First-principles data

1. reaction Ru(Me-amd)2(CO)2* → Ru(Me-amd)2(CO)* + CO* on Ru(0001) precovered with 5.0 O per nm², 1.59 nm² cell, Me-amd: N,N'-dimethylacetamidinate: harmonic transition-state theory on rev-vdW-DF2 (remark: this method missed its lab check on clean surfaces' barriers; may be too fast, as any rise to the separated fragments isn't counted) log10 of the forward rate constant in s⁻¹ at 200 °C 8.5, log10 of the forward rate constant in s⁻¹ at 300 °C 9.4, log10 of the forward rate constant in s⁻¹ at 400 °C 9.9, log10 of the reactive uptake coefficient at 300 °C, excluding site blocking by the layer 0.0